AuSnF₃ [P2₁/m, no. 11]; r2SCAN+rVV10; density ρ 7.95 g cm⁻³; energy above the convex hull of competing phases 221 meV/atom; cohesive energy Ec 3.88 eV atom⁻¹
Hg2CuTi-type Ti₂FeAl; r2SCAN meta-GGA; density ρ 4.98 g cm⁻³; energy above the convex hull of competing phases 130 meV/atom; cohesive energy Ec 4.61 eV atom⁻¹; density of states at the Fermi level 0.93 per eV per atom
Ti₄Te₅ [C2/m, no. 12], non-spin-polarized; r2SCAN+rVV10; density ρ 6.52 g cm⁻³; cohesive energy Ec 4.38 eV atom⁻¹; density of states at the Fermi level 0.856 per eV per atom
NiScRhO5 [Cc]; r2SCAN+U; density ρ 5.42 g cm⁻³
MoTcBr7 [P-1]; r2SCAN+rVV10; density ρ 4.84 g cm⁻³; energy above the convex hull of competing phases 4 meV/atom; cohesive energy Ec 3.21 eV atom⁻¹
C₁₄H₆N₆Se [P1̄, no. 2]; r2SCAN+D4; density ρ 2.04 g cm⁻³; energy above the convex hull of competing phases 277 meV/atom
Ba₂GeSiP₄ [C2/c, no. 15]; r2SCAN meta-GGA; density ρ 4.07 g cm⁻³; energy above the convex hull of competing phases 24 meV/atom; cohesive energy Ec 4.09 eV atom⁻¹
AuZn₂Bi [P6₃/mmc, no. 194]; r2SCAN+rVV10; density ρ 10.27 g cm⁻³; energy above the convex hull of competing phases 208 meV/atom; cohesive energy Ec 2.37 eV atom⁻¹; density of states at the Fermi level 0.38 per eV per atom
HgCdTeSe [Pmm2]; r2SCAN+rVV10; density ρ 6.82 g cm⁻³; cohesive energy Ec 2.21 eV atom⁻¹
Sc6Ge [P63/m]; r2SCAN meta-GGA; density ρ 3.62 g cm⁻³; energy above the convex hull of competing phases 162 meV/atom; cohesive energy Ec 4.19 eV atom⁻¹; density of states at the Fermi level 1.01 per eV per atom
Nb₃Mn₃GeSiB [P6̄, no. 174]; r2SCAN meta-GGA; density ρ 7.45 g cm⁻³; energy above the convex hull of competing phases 51 meV/atom; cohesive energy Ec 5.34 eV atom⁻¹; density of states at the Fermi level 0.55 per eV per atom
CaGe₂As₂ [P1̄, no. 2]; r2SCAN meta-GGA; density ρ 4.52 g cm⁻³; cohesive energy Ec 3.46 eV atom⁻¹; density of states at the Fermi level 0.07 per eV per atom
ScSiBi₄ [P1̄, no. 2]; r2SCAN+rVV10; density ρ 8.79 g cm⁻³; energy above the convex hull of competing phases 70 meV/atom; cohesive energy Ec 3.43 eV atom⁻¹; density of states at the Fermi level 0.50 per eV per atom
In₃WO₆ [P1̄, no. 2]; r2SCAN meta-GGA; density ρ 7.22 g cm⁻³; energy above the convex hull of competing phases 31 meV/atom; cohesive energy Ec 5.06 eV atom⁻¹
Cu2AgIn3 [Cm]; r2SCAN meta-GGA; density ρ 8.40 g cm⁻³; energy above the convex hull of competing phases 20 meV/atom; density of states at the Fermi level 0.30 per eV per atom
Sc₉C₂S₈ [P1̄, no. 2], non-spin-polarized; r2SCAN meta-GGA; density ρ 3.52 g cm⁻³; cohesive energy Ec 5.82 eV atom⁻¹; density of states at the Fermi level 0.544 per eV per atom